Simulation summary

We ran LDA (VWN) on tetragonal SnPbF₄ (remark: doubtful: it includes the strain energy of another functional's geometry) and found that its energy per atom referenced to the C2221 structure (form 1) is -34.55 meV/atom.